crystal, space group, case, method, remark, result
trigonal Bi2 In3, "P-3m1, no. 164", -, r²SCAN, -, formation energy 0.01 eV/atom
antiperovskite Ca3SnO, -, -1.5% uniaxial strain parallel to [111], r²SCAN, doubtful, lowest optical phonon at the zone centre (negative if imaginary) 96.57 cm⁻¹
Sc2Te3, P21/m, -, SCAN+rVV10, -, formation energy -1.35 eV/atom
SnB2Se4, I422, -, rMS-RPBEl, -, volume 22.2 Å³/atom
trigonal Ca1 Ga2 Li2 Sc1, "P-3m1, no. 164", -, HISS, without LO-TO splitting, highest zone-center phonon 404 cm-1
orthorhombic Nb1 Si2 Ti1, "Pmn21, no. 31", -, PBEsol, -, resistivity at 300 K 28.1 μΩ cm
ZrNbAl6, C2/m, -, r²SCAN, -, density 4.332 g/cm³; mean distance to the nearest neighbour 2.729 Å; lattice constant a 9.613 Å; lattice constant b 3.881 Å; lattice constant c 7.775 Å; β of the conventional cell 113.9 °
hexagonal B2 Rh3 Y1, "P6/mmm, no. 191", -, MS2, -, volume 13.0 Å³/atom
tetragonal ordered Rb2S0.5Se0.5, "P4/mmm, no. 123", (001) in-plane biaxial strain of -1%, r²SCAN, -, volume 40.7 Å³/atom
monoclinic Ba3 O6 Pd2 Ra1, "C2, no. 5", -, r²SCAN, doubtful: the gap is so narrow that the bands may be inverted, hole mass (harmonic mean over directions) 1.823 m_e
orthorhombic C1 Ge3, "Imm2, no. 44", -, r²SCAN, -, mean distance from C to its 4 nearest neighbours 2.049 Å
tetragonal Cu4 O1 S3, "I-42m, no. 121", at 5 gigapascals, r²SCAN, -, volume 14.9 Å³/atom